Simulation summary

PET-MAD-S 1.6 (machine-learned potential) predicts that CdRhPdZn [#216] has an average volume per atom of 15.1 Å^3/atom.

WC gives FeGa [#63] (remark: not the ground state) an average DOS within approximately ±0.2 eV of the Fermi level of 0.856 states/eV per atom, a Fermi-surface average of vF of 2.783 10⁵ m/s, a spin polarization around the Fermi energy of -51.51 % and a largest local magnetic moment (spin contribution) of 2.002 Bohr magnetons.

N12 gives Ca8AgAu3 [#89] an average volume per atom of 29.4 Å^3/atom.

DD-r2SCANH gives CsRbLiAlH6 [#156] a calculated direct band gap of 5.210 eV.

Stillinger-Weber (force field) predicts that Cd4SSe3 [R3m] (-1% biaxial strain in the (0001) plane) has an average volume per atom of 26.6 Å^3/atom.

LDA gives lanthanum monoxide (LaO) [#225] an average volume per atom of 16.2 Å^3/atom.

MACE-MPA-0 (machine-learned potential) predicts that CaPdSi [#129] has a softest optical mode frequency at q = 0 (negative if unstable) of 85.77 cm^-1.

LDA predicts that CuAg2Pd [#139] has an average DOS within approximately ±0.2 eV of the Fermi level of 0.295 states/eV per atom.

B3LYP+SOC gives SbS2 [#12] a calculated E_gap of 2.17 eV.

LAK gives Ta3Nb [#225] an average DOS within approximately ±0.2 eV of the Fermi level of 1.347 states/eV per atom and a Fermi-surface average of vF of 5.420 10⁵ m/s.

PBEsol gives Nb5Ga [P2/m] an average DOS within approximately ±0.4 eV of the Fermi level of 0.879 states/eV per atom and a highest Γ-point phonon frequency of the simulation cell of 243.2 cm^-1.

r2SCAN+SOC gives Cu2SnTe3 [#44] (+2% biaxial strain in the (010) plane) an average volume per atom of 29.5 Å^3/atom.

PBEsol gives V4B2SnGe [#187] a bulk modulus of 171 GPa.

LDA predicts that Au2Al3 [#164] has a heat of formation of -0.41 eV per atom.

PBEsol predicts that ZrPd2O6 [#162] (-1% uniaxial strain along [1-100]) has a softest optical mode frequency at q = 0 (negative if unstable) of 194.8 cm^-1.

HSE06 predicts that Sr2Si2As3P [C2] has a heat of formation of -0.72 eV per atom.

r²SCAN predicts that Sr3Al2As4 [#15] (+1.5% biaxial strain in the (100) plane) has a static dielectric constant of 16.2.

r²SCAN gives β-molybdenum digermanide [#139] an average DOS within approximately ±0.2 eV of the Fermi level of 0.156 states/eV per atom, a Fermi-surface average of vF of 4.218 10⁵ m/s, a Drude plasma energy ħω_p averaged over directions of 2.165 eV, an in-plane Drude plasma frequency of 1.995 eV, a c-axis Drude plasma frequency of 2.469 eV and an orientation-averaged ρλ product of 57.49 10⁻¹⁶ Ω m².

PBEsol predicts that Cs4OI2 [#139] (remark: without LO-TO splitting) has an ω_max(Γ) of 208 cm^-1.

r2SCAN+D3(BJ) predicts that magnesium metatitanate (MgTiO3) [#36] (remark: doubtful) has an effective mass of electrons of 2.17 mₑ.

SevenNet-l3i5 (machine-learned potential) predicts that KLi2PO3S [#8] (remark: without LO-TO splitting) has an ω_max(Γ) of 1004 cm^-1.

N12 gives CoGeN2 [#194] a softest optical mode frequency at q = 0 (negative if unstable) of 66.72 cm^-1.

PBEsol predicts that CuAgGaAlO4 [I-4] has a heat of formation of -1.51 eV per atom.

PBEsol gives MgLaNi2Bi2 [#164] an average volume per atom of 21.0 Å^3/atom.